| crystal | case | method | Bader charge of O (one atom 4.2 Å from the defect's centre) [e] |
|---|---|---|---|
| m-HfO₂ | substitutional Sn on the Hf site complexed with substitutional Lu on the Hf site (SnHf–LuHf), charge -1 | r2SCAN | -1.37 |